Computed values

r²SCAN run on lanthanum copper oxide LaCu3O6 (space group P21/m, No. 11) finished: calculated direct band gap = 0.95 eV
r²SCAN run on SrSiAs2 (space group I-42d, No. 122) finished: cell volume per atom = 25.5 Å^3/atom